Calculated properties

SiGe (space group I-4m2) by LDA → formation energy 0.24 eV per atom
C7Ge5 (space group Cm), -2.25% biaxial strain in the (010) plane by r²SCAN → lattice constant a 13.16 Å, lattice constant b 2.879 Å, lattice constant c 7.637 Å, density 5.216 g/cm³, mean distance to the nearest neighbour 1.741 Å, shortest distance from C to its first shell of neighbours 1.336 Å
ReS4Sn (space group P2/m), at 6 GPa by LDA → calculated band gap 0.00 eV
B2C2Co5Sm2 (space group Pbam) by PBE → lattice constant a 8.557 Å, lattice constant b 9.418 Å, lattice constant c 3.043 Å
Cu2Ir (space group P-3m1) by vdW-DF-cx (remark: doubtful) → mean Fermi velocity 4.057 10⁵ m/s
O5SnW (space group Pm), +0.5% biaxial strain in the (001) plane by PBE (remark: doubtful: the gap is so narrow that the bands may be inverted) → electron effective mass 0.46 electron masses
Ta2MoVC4 (space group C2/m), +1% biaxial strain in the (001) plane by PBEsol → volume 10.4 Å³ per atom
MoSeTe (space group Pmmn) by rev-vdW-DF2 → formation energy -0.46 eV per atom